{"compound": "InSn3", "space_group": "P-6m2", "method": "r²SCAN", "number of electrons in occupied 5p states per Sn atom": 2.3, "DOS-weighted average of E − EF over occupied Sn 5p states [eV]": -3.30}
{"compound": "Ca4Pd3", "space_group": "C2/m", "method": "r²SCAN", "number of electrons in occupied 4d states per Pd atom": 9.7, "DOS-weighted average of E − EF over occupied Pd 4d states [eV]": -2.87}
{"compound": "Mn4TiS8", "space_group": "R-3m", "method": "r²SCAN", "number of electrons in occupied 3d states per Mn atom": 5.2, "DOS-weighted average of E − EF over occupied Mn 3d states [eV]": -3.76, "number of electrons in occupied 3d states per Ti atom": 2.6, "DOS-weighted average of E − EF over occupied Ti 3d states [eV]": -3.40, "number of electrons in occupied 3p states per S atom": 4.7, "DOS-weighted average of E − EF over occupied S 3p states [eV]": -3.69}
{"compound": "AgAsBr4", "space_group": "C2/c", "method": "r2SCAN+rVV10", "number of electrons in occupied 4d states per Ag atom": 9.9, "centre of gravity of the occupied Ag 4d states with respect to the top of the valence band [eV]": -2.44, "number of electrons in occupied 4s states per As atom": 1.9, "centre of gravity of the occupied As 4s states with respect to the top of the valence band [eV]": -10.11, "number of electrons in occupied 4p states per As atom": 2.4, "number of electrons in occupied 4p states per Br atom": 5.3}
{"compound": "CuV5O12", "space_group": "C2", "method": "r2SCAN+U", "number of electrons in occupied 3d states per Cu atom": 9.5, "centre of gravity of the occupied Cu 3d states with respect to the top of the valence band [eV]": -1.08, "number of electrons in occupied 3d states per V atom": 2.9, "centre of gravity of the occupied V 3d states with respect to the top of the valence band [eV]": -5.09, "number of electrons in occupied 2p states per O atom": 4.8, "centre of gravity of the occupied O 2p states with respect to the top of the valence band [eV]": -4.76}
{"compound": "NaBa3Sm3Si6O20", "space_group": "Ama2", "method": "r²SCAN", "number of electrons in occupied 2p states per O atom": 5.1, "centre of gravity of the occupied O 2p states with respect to the top of the valence band [eV]": -2.03}
{"compound": "Sr3Ag2Sn3", "space_group": "Cmcm", "method": "r²SCAN", "number of electrons in occupied 4d states per Ag atom": 9.8, "DOS-weighted average of E − EF over occupied Ag 4d states [eV]": -4.77, "number of electrons in occupied 5s states per Sn atom": 1.6, "DOS-weighted average of E − EF over occupied Sn 5s states [eV]": -7.02, "number of electrons in occupied 5p states per Sn atom": 3.6, "DOS-weighted average of E − EF over occupied Sn 5p states [eV]": -1.63}
{"compound": "Ac3InGa5O14", "space_group": "P321", "method": "r²SCAN", "number of electrons in occupied 4p states per Ga atom": 0.8, "DOS-weighted average of E − EF over occupied Ga 4p states [eV]": -2.85, "number of electrons in occupied 6d states per Ac atom": 1.0, "DOS-weighted average of E − EF over occupied Ac 6d states [eV]": -2.23, "number of electrons in occupied 5f states per Ac atom": 0.4, "DOS-weighted average of E − EF over occupied Ac 5f states [eV]": -1.90}
{"compound": "Ca2Rh3CuGe4", "space_group": "P-4m2", "method": "r²SCAN", "number of electrons in occupied 4d states per Rh atom": 8.5, "DOS-weighted average of E − EF over occupied Rh 4d states [eV]": -2.82, "number of electrons in occupied 3d states per Cu atom": 9.7, "DOS-weighted average of E − EF over occupied Cu 3d states [eV]": -3.48, "number of electrons in occupied 4s states per Ge atom": 1.5, "DOS-weighted average of E − EF over occupied Ge 4s states [eV]": -9.17}
{"compound": "ScZr2Al", "space_group": "I4/mmm", "method": "r²SCAN", "number of electrons in occupied 3d states per Sc atom": 1.8, "DOS-weighted average of E − EF over occupied Sc 3d states [eV]": -1.27, "number of electrons in occupied 4d states per Zr atom": 3.2, "DOS-weighted average of E − EF over occupied Zr 4d states [eV]": -1.32, "number of electrons in occupied 3p states per Al atom": 2.5, "DOS-weighted average of E − EF over occupied Al 3p states [eV]": -2.13}
{"compound": "BaAlBO4", "space_group": "Cm", "method": "r²SCAN", "number of electrons in occupied 5p states per Ba atom": 5.9, "centre of gravity of the occupied Ba 5p states with respect to the top of the valence band [eV]": -10.60, "number of electrons in occupied 3p states per Al atom": 0.8, "centre of gravity of the occupied Al 3p states with respect to the top of the valence band [eV]": -3.87, "number of electrons in occupied 2p states per B atom": 1.0, "centre of gravity of the occupied B 2p states with respect to the top of the valence band [eV]": -5.18}
{"compound": "C12H18O4", "space_group": "P-1", "method": "r2SCAN+rVV10", "number of electrons in occupied 2p states per C atom": 2.8, "centre of gravity of the occupied C 2p states with respect to the top of the valence band [eV]": -3.74, "number of electrons in occupied 1s states per H atom": 0.7, "centre of gravity of the occupied H 1s states with respect to the top of the valence band [eV]": -4.28, "number of electrons in occupied 2p states per O atom": 4.5, "centre of gravity of the occupied O 2p states with respect to the top of the valence band [eV]": -3.37}